According to r2SCAN+rVV10, Y₄BSe₃ (R3̄m, #166) (remark: the magnetic order is undecided) has a largest local moment of 0.29 μB, a magnetisation μ0M of 0.03 T, an absolute spin polarisation at the Fermi level of 44 % and a FM stabilisation energy against the most favourable competing order of -1 meV per magnetic atom. According to r²SCAN, LuNi₅ (P6/mmm, #191) has a largest local moment of 0.52 μB, a magnetisation μ0M of 0.29 T, an absolute spin polarisation at the Fermi level of 52 % and a FM stabilisation energy against the most favourable competing order of 26 meV per magnetic atom. At the r²SCAN level, Sc₃Co₂In₄ (P6̄, #174) (remark: the magnetic order is undecided) shows a largest local moment of 1.10 μB, a magnetisation μ0M of 0.04 T, an absolute spin polarisation at the Fermi level of 35 % and a FM stabilisation energy against the most favourable competing order of -15 meV per magnetic atom. According to r²SCAN, Mn₃Al₂Ge (Cmmm, #65) has a largest local moment of 3.24 μB, a magnetisation μ0M of 0.00 T, an absolute spin polarisation at the Fermi level of 0.00 % and a FM stabilisation energy against the most favourable competing order of -74 meV per magnetic atom.